DFT results

* hydrogen substituting for oxygen (H_O) in amorphous InGaZnO4 generated with a cooling rate of 270 K/ps, average of 4 sites, each surrounded by 2 In + 1 Ga: HSE (remark: a learned potential made the glass; not checked against measurements; leaves out levels buried in the valence band; some of its traps are shallow in r2SCAN, and may ionise in a larger cell) occupied Kohn–Sham defect level relative to the CBM, q = -1 -0.67 eV
* bare MgO(100), reaction MgCl2(NH3)* + 2 H* (on O) → Mg vacancy holding 2 H + MgCl2(NH3)(g) at a top Mg atom (originally bonded to 5 O), 1.41 nm² cell: r2SCAN+rVV10 (remark: not checked against measurements; a state may be metastable) energy change on desorption of the etch product 2.98 eV
* gas-phase addition Ta((CH3)3CN)(N(CH3)2)3 + BH3 → TaH(BH2NC(CH3)3)(N(CH3)2)3: ωB97X-D3(BJ) internuclear distance R(B-H) of the ruptured bond in the reaction product 3.21 Å, B–H Mayer bond order in the product (broken bond) 0.00, length of the new tantalum–hydrogen bond in the reaction product 1.77 Å, Mayer's bond order for the new tantalum-hydrogen bond in the reaction product 0.99, length of the new boron–nitrogen bond in the reaction product 1.37 Å, Mayer's bond order for the new boron-nitrogen bond in the reaction product 1.39
* amorphous oxide with a metal composition of In:Ga:Zn = 2:3:1, In atom (neighbours O at 2.08, 2.13, 2.16, 2.22 and 2.22 Å; nearest metal Zn at 3.22 Å; 2.46 Å from the defect) at an O vacancy (charge +1; the missing O was bonded to 2 In and 1 Ga; nearest metals Ga at 1.8 Å, In at 2.5 Å, In at 2.5 Å, Zn at 2.9 Å and Ga at 3.0 Å): LAK on r2SCAN geometries (remark: a learned potential made the glass; it may ionize in a larger cell; this form is never the stable one in HSE06) N_s↑ − N_s↓ in the atom's PAW sphere 0.011 electrons, α minus β p-electron population in the atom's PAW sphere 0.004 electrons, d contribution to the atomic spin moment inside the PAW sphere 0.004 electrons